Computed values

Calculations on a Na dopant on a Ga site in alpha-gallium nitride (1-in-18 replacement) with HSE06 yield a calculated largest spacing between adjacent energy levels near the Fermi level of 1.930 eV, a calculated HOMO-LUMO energy gap ΔEHL of 0.165 eV, a M_tot per cell of 2 Bohr magnetons and a maximum atom-resolved spin moment of 0.345 Bohr magnetons. Measurements on undoped GaN (P63mc) find a band gap of 3.45 eV (298 K, direct).